DFT results

[r2SCAN+U+rVV10] RbHgV2Br8 in C2/m: shortest V–Br bond length = 2.36 Å, shortest Hg–Br bond length = 3.15 Å, shortest Rb–Br bond length = 3.42 Å
[HSE06] AgAs2Br in P3m1, No. 156: calculated energy gap = 1.05 eV
[r2SCAN+rVV10 shifted to the HSE06 gap] C6H10Cu4I4N8S2 in P-1, No. 2: direct optical absorption onset E_onset at 1 μm⁻¹ = 3.15 eV, calculated optical absorption onset relative to E_g = 0.06 eV, direct optical absorption onset E_onset at 10 μm⁻¹ = 4.23 eV, 589 nm absorption coefficient due to k-conserving transitions = 0.00 per μm, η_max of an ideal 0.5 μm thick solar cell (direct transitions only) = 2.9 %
[r2SCAN+rVV10] TlBiHg2Br4 in Cm, No. 8: n(Hg 5d) per atom summed over filled states = 10, mercury 5d band centre (filled states only, valence band top at zero) = -5.80 eV, n(Br 4p) per atom summed over filled states = 5.4, bromine 4p band centre (filled states only, valence band top at zero) = -2.84 eV